Calculated properties

CaFeSi<sub>2</sub>O<sub>6</sub> hedenbergite; vdW-DF2; magnetic moment 0.4 μB per atom
TmPt3 [Pm-3m]; RPBE (remark: 4f moments left out); magnetic moment 0.0 μB per atom
La<sub>4</sub>Cu<sub>6</sub>MnS<sub>10</sub> [P-1]; HSE06+D3 (remark: D3 may have made this false; in its own antiferromagnetic order); magnetic moment 0.0 μB per atom
tetragonal dimanganese antimonide [P4/nmm]; r²SCAN+D4; magnetic moment 0.3 μB per atom; vs observed: saturation moment per atom = 0.624 μB (Cu2Sb (C38) type, extrapolated to 0 K, magnetization)